DFT results

Calculations on RhPd₃ (No. 221) with r2SCAN meta-GGA yield a plasma energy of 6.65 eV, a r.m.s. Fermi speed of 4.30 ×10⁵ m/s, a ρλ of 5.92 ×10⁻¹⁶ Ω m² and a spin polarization P of the electric current of 2 %.